- Hf6TiN7 (I4/mmm), Zr substituting for Hf (site 1 of 3), 16.7% Zr: DFT-HSE06 DOS within ~0.4 eV of E_F 0.281 states/eV per atom
- zirconium titanium indium selenide (Zr3TiIn3Se8) (R-3m), point defect Se_Zr^{0}, supercell size: 30 atoms: DFT-PBEsol DOS within ~0.4 eV of E_F 0.377 states/eV per atom
- intermetallic Sr3Zn8Ga3 (P-1): DFT-HSE06 DOS within ~0.4 eV of E_F 0.343 states/eV per atom
- D022 HfGa3, point defect In_Ga (site 2 of 2), substitution level 1/27: DFT-r2SCAN DOS within ~0.4 eV of E_F 0.254 states/eV per atom
- NbW4CN4 (P3m1), point defect P_N (site 3 of 4), 25% P substitution: r2SCAN+SOC DOS within ~0.4 eV of E_F 0.452 states/eV per atom
- CrCo3 (P4/mmm), Ir substituting for Co (next to 8 Co and 4 Cr), 1 in 24: DFT-PBEsol DOS within ~0.4 eV of E_F 1.376 states/eV per atom, spin polarisation of the electronic states near the Fermi level -16.94 %, maximum atom-resolved spin moment 1.502 μB
- intermetallic Zr3Co (Cmcm): HSE12s DOS within ~0.4 eV of E_F 0.960 states/eV per atom
- zirconium gold nitride (Zr4AuN3) (P6_3/mmc): r2SCAN-L DOS within ~0.4 eV of E_F 0.428 states/eV per atom
- TiMn12 (C2/m): DFT (LDA) DOS within ~0.4 eV of E_F 1.345 states/eV per atom
- ordered Hf0.875Ti0.125C (C2/m), point defect Nb_Hf (site 4 of 4), substitution level 1/14: DFT-r2SCAN DOS within ~0.4 eV of E_F 0.140 states/eV per atom
- intermetallic Pt2Al (Fm-3m), point defect Pd_Pt, substitution level 1/16: r2SCAN+SOC DOS within ~0.4 eV of E_F 0.294 states/eV per atom
- cesium niobium iodide (Cs2NbI6) (Fm-3m): r2SCAN+rVV10 DOS within ~0.4 eV of E_F 0.796 states/eV per atom
- famatinite-type Cu3AsSe4, point defect Cr_As, substitution level 1/4: DFT-PBEsol DOS within ~0.4 eV of E_F 0.452 states/eV per atom, spin polarisation of the electronic states near the Fermi level 7.61 %, total spin magnetic moment of the cell 1.725 μB, maximum atom-resolved spin moment 2.046 μB
- La2Al4SnSi3 (Amm2): DFT-r2SCAN DOS within ~0.4 eV of E_F 0.489 states/eV per atom, maximum zone-centre vibrational frequency of the computational cell 355.4 cm⁻¹, ΔE_mix vs. I4/mmm LaAl2Si2 and I4/mmm LaAl2Sn2 18.60 meV per atom
- Cr3Si-type Nb3Al, point defect Ag_Al, substitution level 1/8: DFT-r2SCAN DOS within ~0.4 eV of E_F 1.155 states/eV per atom
- niobium tungsten silicide (NbW3Si8) (P4/mmm), point defect V_Si^{0} (site 2 of 4), supercell size: 48 atoms: DFT-r2SCAN DOS within ~0.4 eV of E_F 0.263 states/eV per atom